According to DFT (r2SCAN), Au3InSb2 [I4/mmm] has an energy of formation of -0.11 eV/atom.
According to rev-vdW-DF2, NbWGe2Si2 [P4mm] (remark: doubtful: it includes the strain energy of another functional's geometry) has an energy of formation of -0.15 eV/atom.